Calculated properties

Q: What does r²SCAN give for Ni₈AgBe₃Si₄ (Pm3̄m)?
A: The net spin moment is 0.00 μB per atom.

Q: What does r²SCAN give for Ti₄Ir₂Au₂Zn (I4/mmm)?
A: The net spin moment is 0.00 μB per atom.

Task: estimate the r²SCAN result for HoPaO₄ (P4/mmm) (remark: 4f moments left out).
Answer: net spin moment 0.00 μB per atom

Q: What does r²SCAN give for Co5Si3 (P63/mcm)?
A: The net spin moment is 0.59 μB per atom.

Task: estimate the r²SCAN+rVV10 result for AlSb₂ (Cmc2₁).
Answer: net spin moment 0.00 μB per atom

Task: estimate the r²SCANh result for RbTi₂N₃ (Cmc2₁).
Answer: net spin moment 0.00 μB per atom

Q: What does r²SCAN give for MoMn7Sb4 (P4mm) (remark: the magnetic order is undecided)?
A: The net spin moment is 0.06 μB per atom.

Task: estimate the r²SCAN result for Ti₃WGe₄Sb₂Te₂ (P4mm).
Answer: net spin moment 0.00 μB per atom